First-principles data

When the (010) surface of TaMoN (Cm) (4.4 Å film) is calculated with GGA-PBEsol, the N(E) within ~0.2 eV of E<sub>F</sub> is 0.623 states/eV per atom.